{"formula": "In-Ga-O in the amorphous phase (In:Ga at. ratio 2:1)", "case": "In atom (with a share of the trapped electrons; neighbours O at 2.19, 2.19, 2.20 and 2.23 Å; nearest metal In at 2.77 Å; 4.04 Å from the defect) at interstitial H (charge -1; as a hydroxyl; nearest metals Ga at 2.4 Å, In at 2.7 Å, In at 2.8 Å, Ga at 2.8 Å and In at 3.0 Å)", "xc": "r²SCAN", "remark": "such values missed their lab check, which had only other elements; a learned potential made the glass; it may ionize in a larger cell; metals trap two of the electrons, and in HSE06 such forms are almost never as stable as charge +1", "¹¹⁵In NMR quadrupolar coupling parameter C_Q [MHz]": 188, "quadrupole asymmetry parameter η": 0.63}
{"formula": "In-Zn-O in the amorphous phase (In:Zn at. ratio 2:1)", "case": "In atom (bonded to 6 O; 3.53 Å from the defect) at interstitial H (charge -1; as a hydroxyl; nearest metals In at 2.4 Å, In at 2.7 Å, In at 2.7 Å, In at 2.8 Å and Zn at 2.8 Å)", "xc": "LAK on r2SCAN geometries", "remark": "such values missed their lab check, which had only other elements; a learned potential made the glass; the structure isn't a minimum in HSE06; it may ionize in a larger cell; metals trap two of the electrons, and in HSE06 such forms are almost never as stable as charge +1", "¹¹⁵In NMR quadrupolar coupling parameter C_Q [MHz]": 299}